Simulation summary

Cs2BaW2O8 (C2/c, No. 15) by r²SCAN => electron self-trapping energy 1.22 eV, depth of the self-trapped electron's level 2.70 eV, depth of the level of an electron self-trapped on W 2.70 eV
HfO2: monoclinic HfO2 with 1 O and 4 H added, in charge state +2, structure b46388 by r²SCAN => energy from the start -0.24 eV
Rb3IrF6 (P21/c, No. 14) by r²SCAN => density 4.92 g/cm³, energy above competing phases 9 meV/atom, cohesive energy 3.96 eV/atom
YRu (Pm-3m, No. 221) by PBE => volume 19.8 Å³ per atom
carbon in −0.8%-strained Al12Ga33In3N48 by HSE (32% exact exchange) => energy over the unstrained binaries 46 meV per cation
LiCu2I3 (Cmc21, No. 36) by r2SCAN+rVV10 => energy of formation -0.55 eV per atom
(001)-oriented CsThNi4Ge4 surface (P4/mmm, No. 123), another cut by r2SCAN+rVV10 => surface energy 0.64 J/m²
orthorhombic BiSbSe3 (Pnma, No. 62) by r2SCAN+rVV10 => energy of formation -0.36 eV per atom
2% tensile-strained CN/Si2/CN with a 2D electron concentration of 20×10¹² cm⁻² by LDA (rigid bands) => Stark shift of the gap -8 meV, gate voltage -2.04 V, capacitance-equivalent thickness 1.73 nm
Ca3Mg2Sb2Te2 (R-3m, No. 166) by r²SCAN => volume 30.3 Å³ per atom
TiS2 (Immm, No. 71) by PBE => net moment 0.00 μB per atom
H|Si2|Br at −2% strain with 5×10¹² holes per cm² by LDA (charged gate) => Stark shift of the gap -35 meV, gate voltage -0.425 V, capacitance-equivalent thickness 1.80 nm
Sr2SCl2 (P-3m1) by r2SCAN+rVV10 => exfoliation energy 13.3 meV/Å²
ThSnF8 (Pmm2, No. 25) by HSE06 => calculated least direct gap 5.53 eV
layered LiRhO2 (R-3m, No. 166) by DD-r2SCANH with spin-orbit coupling => calculated band gap 3.50 eV
WAl12 (Im-3, No. 204), compare: mixture by LDA => volume in LDA 16.12 Å³ per atom, formation energy in LDA -0.080 eV per atom